Within r2SCAN+D3(BJ), a (001)-oriented surface of AlGa2 (P4/mmm) (d_slab = 12.2 Å) (remark: doubtful) is found to have a density of states within about 0.2 eV of the Fermi energy of 0.313 states/eV per atom.

Within DFT-PBEsol, a (11-20)-oriented surface of CuNiTa (P-6m2) (d_slab = 6.2 Å) is found to have a density of states within about 0.2 eV of the Fermi energy of 1.118 states/eV per atom.

Within DFT-HSE06, a (110)-oriented surface of ruthenium monoboride (I41md) (d_slab = 6.0 Å) is found to have a density of states within about 0.2 eV of the Fermi energy of 0.257 states/eV per atom.

A (110) slab of ZnSr2Ba (ca. 8 Å thick, in the ordered crystal's own setting, outermost Ba sites occupied by La) was studied in DFT-HSE06, where its density of states within about 0.2 eV of the Fermi energy equals 0.867 states/eV per atom.

Within DFT-HSE06, a (110)-oriented surface of ZnZr3O (Cmcm) (d_slab = 12.9 Å) is found to have a density of states within about 0.2 eV of the Fermi energy of 0.552 states/eV per atom.

Within DFT (LDA), Cu2NiRh (I-4m2) is found to have a density of states within about 0.2 eV of the Fermi energy of 1.407 states/eV per atom, a mean magnitude of the group velocity on the Fermi surface of 1.525 10⁵ m/s, a spin polarization ratio near the Fermi energy of -19.07 % and a maximum spin magnetic moment on a single atom of 0.291 μ_B.

The (100) surface of Sr2SnSb2 (P4/mbm) (8.2 Å film) was studied in DFT-r2SCAN, where its density of states within about 0.2 eV of the Fermi energy equals 0.522 states/eV per atom.

Within vdW-DF3-opt1, InZn2Sr (R3m) is found to have a density of states within about 0.2 eV of the Fermi energy of 0.452 states/eV per atom and a mean magnitude of the group velocity on the Fermi surface of 6.308 10⁵ m/s.

Within DFT-r2SCAN, HfRhPtIn (I-4m2) is found to have a density of states within about 0.2 eV of the Fermi energy of 0.264 states/eV per atom and a mean magnitude of the group velocity on the Fermi surface of 3.491 10⁵ m/s.

Within r2SCAN+rVV10, a (11-20)-oriented surface of CuAg2Co (R3m) (d_slab = 8.1 Å) is found to have a density of states within about 0.2 eV of the Fermi energy of 0.413 states/eV per atom, a spin polarization ratio near the Fermi energy of -27.60 % and a maximum spin magnetic moment on a single atom of 2.053 μ_B.

MoV2Si (Ama2) was studied in OFR2, where its density of states within about 0.2 eV of the Fermi energy equals 0.748 states/eV per atom.

Within v2-sregTM, SnPdSe3 (P21/m) is found to have a density of states within about 0.2 eV of the Fermi energy of 0.415 states/eV per atom.

Within DFT-PBEsol, a (11-20)-oriented surface of SnInAu2 (R3m) (d_slab = 7.9 Å) is found to have a density of states within about 0.2 eV of the Fermi energy of 0.390 states/eV per atom.

The (100) surface of YScGa (P4/nmm) (8.5 Å film) was studied in DFT-r2SCAN, where its density of states within about 0.2 eV of the Fermi energy equals 1.141 states/eV per atom.

Within rev-vdW-DF2, a (0001)-oriented surface of Sn3Au2 (P63/mmc) (d_slab = 6.6 Å) is found to have a density of states within about 0.2 eV of the Fermi energy of 0.562 states/eV per atom.

A (101)-oriented surface of SnWV (I4/mmm) (d_slab = 6.2 Å) was studied in HISS, where its density of states within about 0.2 eV of the Fermi energy equals 0.582 states/eV per atom.

NbTa2Ge2 (P4/mbm) was studied in DFT-r2SCAN, where its density of states within about 0.2 eV of the Fermi energy equals 0.513 states/eV per atom.

Within MS0, Ag3Au2Mg2 (C2/m) is found to have a density of states within about 0.2 eV of the Fermi energy of 0.256 states/eV per atom.

GaPdSrBa (R3m) was studied in rev-vdW-DF2, where its density of states within about 0.2 eV of the Fermi energy equals 1.006 states/eV per atom and its mean magnitude of the group velocity on the Fermi surface equals 3.143 10⁵ m/s.

Nb3Ta2Zr (P4/mmm) was studied in DFT-r2SCAN, where its density of states within about 0.2 eV of the Fermi energy equals 1.465 states/eV per atom.

Within DFT-r2SCAN, a (10-10)-oriented surface of Cu3Ca2 (P-3m1) (d_slab = 10.6 Å) (remark: doubtful) is found to have a density of states within about 0.2 eV of the Fermi energy of 0.596 states/eV per atom.

A (111) slab of GaTi3 (approximately 9 Å thick, with Al on the outermost Ga sites) was studied in DFT-r2SCAN, where its density of states within about 0.2 eV of the Fermi energy equals 0.866 states/eV per atom, its spin polarization ratio near the Fermi energy equals 11.56 % and its maximum spin magnetic moment on a single atom equals 0.879 μ_B.

Within HISS, FeTa (Pm-3m) is found to have a density of states within about 0.2 eV of the Fermi energy of 0.331 states/eV per atom, a spin polarization ratio near the Fermi energy of 66.53 % and a maximum spin magnetic moment on a single atom of 2.132 μ_B.

Ir2FeMg (Fm-3m) was studied in DFT (LDA), where its density of states within about 0.2 eV of the Fermi energy equals 0.537 states/eV per atom, its mean magnitude of the group velocity on the Fermi surface equals 3.941 10⁵ m/s, its spin polarization ratio near the Fermi energy equals 63.35 % and its maximum spin magnetic moment on a single atom equals 3.109 μ_B.

Within DFT-HSE06, the (110) surface of NbMo3 (Fm-3m) (6.7 Å film) is found to have a density of states within about 0.2 eV of the Fermi energy of 0.902 states/eV per atom.

A (100)-oriented surface of PdFeYSi2 (I-4m2) (d_slab = 9.9 Å) was studied in DFT-HSE06, where its density of states within about 0.2 eV of the Fermi energy equals 0.336 states/eV per atom, its spin polarization ratio near the Fermi energy equals 24.29 % and its maximum spin magnetic moment on a single atom equals 2.937 μ_B.

Within DFT-HSE06, a (10-11)-oriented surface of Ni6Nb2Ta5 (R-3m) (d_slab = 4.2 Å) is found to have a density of states within about 0.2 eV of the Fermi energy of 0.701 states/eV per atom.

Within DFT-HSE06, a (100)-oriented surface of FeMnCaGe2 (I-4m2) (d_slab = 3.9 Å) is found to have a density of states within about 0.2 eV of the Fermi energy of 0.276 states/eV per atom, a spin polarization ratio near the Fermi energy of 12.11 % and a maximum spin magnetic moment on a single atom of 3.877 μ_B.

The (11-20) surface of Ti4GaGeN2 (P-6m2) (4.5 Å film) was studied in DFT-r2SCAN, where its density of states within about 0.2 eV of the Fermi energy equals 0.719 states/eV per atom.

Within DFT-r2SCAN, a (101)-oriented surface of CoFe2B2 (P4/mbm) (d_slab = 3.8 Å) is found to have a density of states within about 0.2 eV of the Fermi energy of 0.553 states/eV per atom, a spin polarization ratio near the Fermi energy of -39.37 % and a maximum spin magnetic moment on a single atom of 2.897 μ_B.

A (100) slab of CuAgW (approximately 11 Å thick, with Au on the outermost Ag sites) was studied in DFT-r2SCAN, where its density of states within about 0.2 eV of the Fermi energy equals 0.584 states/eV per atom.

The (100) surface of W5Mo4 (C2/m) (18.9 Å film) was studied in DFT-r2SCAN, where its density of states within about 0.2 eV of the Fermi energy equals 0.771 states/eV per atom.